According to r2SCAN meta-GGA, Y9Ir7 in R-3 has a signed spin polarisation of the current (majority +, minority −) of 0.0 %, a min. plasma freq. over all directions of 2.85 eV, a maximum plasma frequency over all directions of 2.93 eV, an electron mean free path–resistivity product λρ_0 of 23.9 10⁻¹⁶ Ω m², a resistivity × electron MFP, best axis of 23.7 10⁻¹⁶ Ω m² and a resistivity scaling figure of merit ρ_0 × λ (worst axis) of 24.4 10⁻¹⁶ Ω m².